Simulation summary

crystalline AuIn<sub>2</sub> (C<sub>1</sub>) at In-richness level 0.3 by PBE => scatter in the work function φ 139 meV, surface stress (mean) 0.650 N/m
crystalline AuMg (B<sub>2</sub>) at Mg-richness level 0.95 by PBE => scatter in the work function φ 323 meV, surface stress (mean) 1.04 N/m